According to r²SCAN, of the electrons alone, at long wavelengths, NiGeS (Pca21) has an index of refraction of 5.042 and an optical birefringence of 0.127.
According to r²SCAN, of the electrons alone, FeRuP4 (P2_1/c) has an index of refraction of 4.322 and an optical birefringence of 0.428.
According to r²SCAN, of the electrons alone, at long wavelengths, KYO2 (R-3m) has an index of refraction of 1.827 and an optical birefringence of 0.135.
At the r²SCAN, of the electrons alone, at long wavelengths level, Ra2MgF6 (Fm-3m) shows an index of refraction of 1.560 and an optical birefringence of 0.000.